Calculated properties

gaseous SiI3 (name: triiodosilyl radical) was studied in B2GP-PLYP-D3(BJ)//ωB97X-D3(BJ) (remark: not checked against measurements), where its IE_v equals 7.91 eV, its vertical electron affinity EA_v equals 2.25 eV, its EA (adiabatic) equals 3.16 eV and its first VDE of the corresponding monoanion equals 3.59 eV.